According to CCSD(T)//ωB97X-D3(BJ), the gas-phase dissociative electron attachment e⁻ + RuCpMe → RuCp + CH3⁻ (remark: not checked against measurements; some of this molecule's thresholds have a large triples correction) has a 0 K thermochemical threshold energy of 3.01 eV.